DFT results

amorphous In-Zn-O with In:Zn = 1:1, Zn atom (bonded to 5 O; 2.48 Å from the defect) at interstitial H (charge +1; as a hydroxyl; nearest metals Zn at 2.3 Å, Zn at 2.5 Å, In at 2.7 Å, Zn at 2.7 Å and In at 2.9 Å) by r2SCAN (remark: not checked against measurements; a learned potential made the glass; includes a lasting rearrangement of the glass; without the cell's charged background, about 0.2 eV higher per unit of positive charge; with the core hole its sign may differ) → initial-state Zn 1s binding-energy shift (relative to its element's mean in the defect-free film) -0.13 eV, initial-state Zn 1s binding-energy shift (relative to the same atom without the defect) 0.13 eV
Cl on the Ni sublattice at the Σ7 (321)[-111] symmetric tilt GB of CsCl-ordered NiAl, area per solute atom of 0.92 nm² by PBEsol (remark: not checked against measurements) → Rice-Wang change in the work of separation per solute atom (negative if embrittling) (solute at its most stable site on either fracture surface) -3.75 eV